Formula; Space group; System; Functional; Remark; Result
GaAs; F-43m; As_Ga substitutional defect at a 30° Shockley partial with Ga core, Burgers vector 1/6⟨112⟩, line along ⟨110⟩, glide plane (111), core structure: glide set, with its core atoms paired along the line, one defect per 16.0 Å of line; r2SCAN; "not checked against measurements; includes the potential of a charged line, which depends on the cell"; "Fermi level above the bulk VBM at which the defect at the core changes between charge states +2 and +1 0.63 eV; Fermi level above the bulk VBM at which the defect at the core changes between charge states +1 and 0 0.84 eV"
GaN; P6_3mc; interstitial Ni at the threading screw (c-type) dislocation, Burgers vector [0001], line along [0001], lowest core structure found, one defect per 10.4 Å of line; r2SCAN; not checked against measurements; "Fermi level above the bulk VBM at which the defect at the core changes between charge states +1 and 0 1.36 eV; Fermi level above the bulk VBM at which the defect at the core changes between charge states 0 and -1 2.06 eV; bulk defect level (+2/+1) above Ev 0.76 eV; bulk defect level (+1/0) above Ev 1.49 eV"
SiC; P6_3mc; C-site N at an a-type TED, 4H polytype, Burgers vector 1/3⟨11-20⟩, line along [0001], glide plane (1-100), lowest core structure found, one defect per 10.1 Å of line; r2SCAN; not checked against measurements; "Fermi level above the bulk VBM at which the defect at the core changes between charge states +1 and 0 0.73 eV; Fermi level above the bulk VBM at which the defect at the core changes between charge states 0 and -1 1.17 eV"
Ge; Fd-3m; Zn on Ge's site at the 90° Shockley partial, Burgers vector 1/6⟨112⟩, line along ⟨110⟩, glide plane (111), core structure: glide set, with the double-period reconstruction, one defect per 16.1 Å of line; r2SCAN; not checked against measurements; Fermi level above the bulk VBM at which the defect at the core changes between charge states 0 and -2 0.05 eV